Computed values

* GaZrSe (P4/nmm): DFT (r2SCAN) (remark: without LO-TO splitting) top zone-centre optical mode 225 cm^-1
* GeSi$_5$ (Imm2), 2 GPa: DFT (PBEsol) (remark: without LO-TO splitting) top zone-centre optical mode 511 cm^-1